DFT results

Crystal  Symmetry  Case  Method  Remark  Result
Mg₃RhCu₂ (101̄0) surface  P3̄m1  3.8 Å film  GGA-PBEsol  -  specific surface energy 1.3 J m-2
Hf₃CuZn₈  Cm  neutral Zn vacancy (site 4 of 4), 36-atom cell  r2SCAN+D3(BJ)-ATM  -  density of states N(E) averaged over approximately EF ± 0.4 eV 0.562 states/eV per atom
LaAsS  Pnma  -  r2SCANh  doubtful: the k-points may have missed a band edge, or a crossing of bands  computed widest DOS gap near the Fermi level EF 0.251 eV; computed occupied-unoccupied gap 0.251 eV
WCrMn₄  F4̄3m  Sb-on-Cr substitution, 1 in 4  HSE06 hybrid DFT  doubtful: it includes the strain energy of another functional's geometry  energy of substitution -0.6 eV
Mo₃ReS₆Se₂  Pmm2  neutral Se self-interstitial, 24-atom cell  r2SCAN+D3(BJ)  doubtful: the cells may differ in a second way, such as a distortion that only some of them made, so their differences needn't come from the stated change  density of states N(E) averaged over approximately EF ± 0.4 eV 0.180 states/eV per atom
V₃C  Cmcm  -  GGA-PBEsol  -  heat of formation -0.4 eV atom⁻¹
barium hexafluorosilicate (112̄0) surface  R3̄m  14.4 Å film  HSEsol+SOC  -  valence band maximum below the vacuum level 10.4 eV
YPdSn  P6̄2m  -  HSE06 hybrid DFT  -  density of states N(E) averaged over approximately EF ± 0.4 eV 0.310 states/eV per atom; isotropic shear modulus μ (Hill approximation) 47.57 GPa; Hill Young's modulus EH 123.4 GPa; C11 166.2 GPa; C12 58.04 GPa; C13 84.70 GPa
LiSn₃BiTe₅  -  thin (112̄0)-oriented layer, about 9 Å thick (on the ordered crystal's own axes), with Ge for the outermost Sn  HSE03  -  EA 4.0 eV
Ba4Sr3MgSi4  Pm  -  r2SCAN meta-GGA  -  D_calc 3.849 g cm⁻³; average nearest-neighbor distance ⟨dNN⟩ 3.207 angstrom; lattice constant a 8.486 angstrom; unit cell dimension b 5.100 angstrom; length of lattice vector c 9.464 angstrom; angle between the a and c axes of the conventional cell 91.66 deg
MnAl₅  P2₁/m  neutral Al vacancy (site 4 of 4), 36-atom cell  MS-PBEl  -  density of states N(E) averaged over approximately EF ± 0.4 eV 0.427 states/eV per atom; spin polarization around the Fermi energy -23.12 %; cell spin magnetic moment 12.01 μ_B; largest atomic spin magnetic moment 2.625 μ_B
CsClF₂ (010) surface  C2/m  12.1 Å film  r2SCAN meta-GGA  -  specific surface energy 0.2 J m-2